DFT results

| compound | symmetry | system | theory | remark | result |
|---|---|---|---|---|---|
| hexagonal La2O3 | #164 | Sr_La–Sr_La | r2SCAN | the host may rearrange around Sr_La–Sr_La(+1); a lower state of Sr_La–Sr_La(+1) may be missing; the host may rearrange around Sr_La–Sr_La(0) | transition level above valence band (+1/0) -0.03 eV |
| monoclinic CaTiSiO5 | #15 | F_O defect, crystallographic site 4e, x/a = 0, y/b = 0.07, z/c = 0.25 | r2SCAN with HSE06 band edges | further charges may be stable; Its formation energy is below zero at every Fermi level, so either the crystal takes up this defect in bulk, or a competing phase that would limit it isn't listed | transition level above valence band (+1/0) 3.88 eV; transition level below conduction band (+1/0) 0.81 eV |
| monoclinic Sr2ZnSbP | #11 | C_Sb defect | HSE06 | - | transition level above valence band (0/-1) 0.01 eV; transition level below conduction band (0/-1) 0.98 eV |
| chernovite (YAsO4) | - | Y_As defect | HSE06 | - | transition level above valence band (+4/+3) 0.29 eV; transition level below conduction band (+4/+3) 5.82 eV |